Cs2PoCl2Br4 in I4/mmm, (101) surface, 18.8 Å film / r2SCAN+SOC / conduction band minimum below the vacuum level: 4.3 eV
CdHg4SSe4(010) in Imm2, 6.5 Å thick film / HSE12s / conduction band minimum below the vacuum level: 4.4 eV
KAuCl2(010) in C2/m, 14.8 Å thick film / r²SCAN / conduction band minimum below the vacuum level: 2.3 eV
ordered InSe0.75S0.25, 2D slab / r2SCAN+D4 (remark: doubtful) / conduction band minimum below the vacuum level: 4.3 eV
BeSiSb2(110) in I-42d, 8.2 Å thick film / LDA / conduction band minimum below the vacuum level: 4.7 eV
CuInO3 in R3m, (11-20) surface, 6.8 Å film / HSE06 / conduction band minimum below the vacuum level: 5.6 eV
LuCuO2(11-20) in R-3m, 6.8 Å thick film / r²SCAN / conduction band minimum below the vacuum level: 2.0 eV
strontium hydride fluoride(100) in P4/nmm, 14.3 Å thick film / PBEsol+D3 / conduction band minimum below the vacuum level: 1.1 eV
TlO3Cl(11-20) in R3m, 6.0 Å thick film / GAM / conduction band minimum below the vacuum level: 2.2 eV
Sr6SeTe5(010) in C2/m, 13.9 Å thick film / HSE06 / conduction band minimum below the vacuum level: 2.4 eV
HfWO4(110) in I41md, 7.2 Å thick film / PBEsol / conduction band minimum below the vacuum level: 4.1 eV
YbBr2 in Pnnm, (010) surface, 10.2 Å film / TASK (remark: 4f levels left out) / conduction band minimum below the vacuum level: 1.0 eV
TeAsI in P21/m, 2D slab, number of layers: 4 / HSE06+D3 / conduction band minimum below the vacuum level: 4.4 eV
CaAg2SiSe4(100) in I222, 3.5 Å thick film / rev-vdW-DF2 / conduction band minimum below the vacuum level: 4.0 eV
Mo2S2SeTe in C2/m, 2D slab, number of layers: 3 / HSE06+D3 (remark: doubtful) / conduction band minimum below the vacuum level: 3.6 eV
NaLi2Sb(110) in Fm-3m, 16.7 Å thick film / HSE06 / conduction band minimum below the vacuum level: 2.7 eV
Ra2GeO4 in I4/mmm, (001) surface, 13.3 Å film / HSE12s / conduction band minimum below the vacuum level: 0.7 eV
monoclinic La2MnNiO6(010), 5.4 Å thick film / PBEsol / conduction band minimum below the vacuum level: 4.7 eV
indium(II) selenide, 2D slab / r²SCAN / conduction band minimum below the vacuum level: 4.3 eV
Hf2TiSiC4(11-20) in P3m1, 5.1 Å thick film / vdW-DF3-opt1 / conduction band minimum below the vacuum level: 3.1 eV
ZrSSe in Pmn21, 2D slab, number of layers: 2 / TASK / conduction band minimum below the vacuum level: 4.9 eV
K3NbO2S2(110) in Fmm2, 17.2 Å thick film / HISS / conduction band minimum below the vacuum level: 2.1 eV
Ba2Si3O8 in P21/c, (100) surface, 12.4 Å film / HSEsol / conduction band minimum below the vacuum level: 1.1 eV
BeAg2SnS4(100) in I-4, 14.1 Å thick film / LDA / conduction band minimum below the vacuum level: 4.2 eV
Ga2Al2NP3 in R3m, (11-20) surface, 5.5 Å film / r²SCAN / conduction band minimum below the vacuum level: 4.6 eV
hexalithium uranate(10-11) in R-3m, 15.5 Å thick film / PBEsol / conduction band minimum below the vacuum level: 2.6 eV
rhodium bromide in C2/m, 2D slab, number of layers: 3 / LDA / conduction band minimum below the vacuum level: 4.9 eV
ScAlO3 in P21/m, (010) surface, 11.3 Å film / HSE12s / conduction band minimum below the vacuum level: 1.4 eV
barium copper sulfide fluoride(100) in P4/nmm, 12.1 Å thick film / r²SCAN / conduction band minimum below the vacuum level: 1.5 eV
Zn3SSeTe(100) in Imm2, 4.0 Å thick film / LDA / conduction band minimum below the vacuum level: 3.4 eV
magnesium methanide(110) in Fm-3m, 11.5 Å thick film / TASK / conduction band minimum below the vacuum level: 2.5 eV
Ag2TeI4(100) in I4/m, 16.0 Å thick film / WC / conduction band minimum below the vacuum level: 5.0 eV